Formula, Symmetry, Case, Method, Remark, Result
tetragonal Zr3Sb4, I4/mmm, -, LDA, -, DOS near E_F (about ±0.4 eV) 0.559 states/eV per atom
ferroelectric LiTaO3, R3c, "Sb substituting for Ta, 1 in 14", r²SCAN, -, substitution energy 5.55 eV
monoclinic WTaAs3 (100) surface, C2/m, slab thickness = 22.1 Å, HSE06, doubtful: it includes the strain energy of another functional's geometry, surface energy per unit area 0.73 J/m²
La5PAs4, Immm, "(010) surface, 12.2 Å film", PET-OMat-S (machine-learned potential), -, surface energy per unit area 0.56 J/m²